DFT (PBEsol) run on Ir [Fm-3m], randomly placed Hf atoms on Ir sites, 12.0 per 100 lattice sites finished: typical distance from Hf to the nearest Hf = 2.95 Å, typical distance from Hf to the nearest Ir = 2.68 Å, typical distance from Ir to the nearest Ir = 2.68 Å